{"formula": "tetragonal Cs2I7KMg2", "sg": "No. 139", "xc": "r2SCAN+rVV10", "Cs 5p electron count per atom (filled states)": 6.0, "cesium 5p band centre (filled states only, valence band top at zero) [eV]": -7.55, "K 3p electron count per atom (filled states)": 6.0, "potassium 3p band centre (filled states only, valence band top at zero) [eV]": -13.32, "I 5p electron count per atom (filled states)": 5.7, "iodine 5p band centre (filled states only, valence band top at zero) [eV]": -1.42}